- wurtzite AlN in P63mc, O on N's site next to Y on Al's site, charge +1: r²SCAN (remark: such values missed their lab check) initial-state contribution to the N 1s XPS binding-energy shift from the pristine crystal, averaged over 2 atoms 3.8 Å from the defect centre 0.46 eV